Calculations on Ca2Fe2Pb2C [C2/m] (-1.5% biaxial strain in the (001) plane) with DFT (r2SCAN) yield a mean atomic volume of 20.0 Å^3/atom.